At the r²SCAN level, CuAuHgSiSe4 [I-4] shows a formation energy of -0.26 eV atom⁻¹. According to r²SCAN, monoclinic BaSrN6Cl2 [No. 6] has a formation energy of -1.05 eV atom⁻¹. According to r²SCAN, trigonal InAl$_{3}$P$_{3}$As [P3m1, #156] has a formation energy of -0.60 eV atom⁻¹. According to PBEsol+D3(BJ), tetragonal Li$_{2}$BaSe$_{2}$ [I4/mmm, #139] has a formation energy of -1.61 eV atom⁻¹.